DFT results

[r2SCAN on r2SCAN+rVV10 geometries] t-Hf0.5Zr0.5O2 (001) slab in vacuum (P42/nmc, 8 cation layers), indices based on a 3.6 × 3.6 × 5.2 Å unit cell, layered Hf/Zr ordering, 2 adsorbed H2O per face, 26 Å² surface cell (remark: not checked against measurements; it may have no barrier to the lower form; sensitive to the arrangement of H; only metastable): magnitude of the vacuum-level offset between the two faces = 0.83 eV